YSc2AlN4 (P2/m), hafnium-on-scandium substitution (site 2 of 2), 1 in 8 | r2SCAN meta-GGA (remark: doubtful: the cells may differ in a second way, such as a distortion that only some of them made, so their differences needn't come from the stated change) | computed widest gap in the density of states around E_F 0.764 eV
ordered Ga0.5Al0.5N (P3m1), manganese-on-aluminum substitution (site 2 of 2), under +2% of biaxial strain in the (0001) plane, 12.5% Mn | PBE0 (remark: doubtful) | computed widest gap in the density of states around E_F 2.147 eV